CH3CHNCH3 on the Al-terminated (10-11) surface of Ni2Al3
functional: detailed balance with unit sticking on r2SCAN+rVV10//rev-vdW-DF2
remark: the same calculation in rev-vdW-DF2 missed its lab check on binding energies
log10 of the thermal desorption rate constant k_des in s⁻¹ at 200 °C: -6.9
log10 of the thermal desorption rate constant k_des in s⁻¹ at 300 °C: -2.5
log10 of the thermal desorption rate constant k_des in s⁻¹ at 400 °C: 0.5

CH3CH(CH3)NCHCHNC(CH2)CH3 on the Al-terminated (100) surface of NiAl
functional: detailed balance with unit sticking on rev-vdW-DF2
remark: this method missed its lab check on binding energies
log10 of the thermal desorption rate constant k_des in s⁻¹ at 200 °C: -31.9
log10 of the thermal desorption rate constant k_des in s⁻¹ at 300 °C: -22.6
log10 of the thermal desorption rate constant k_des in s⁻¹ at 400 °C: -16.1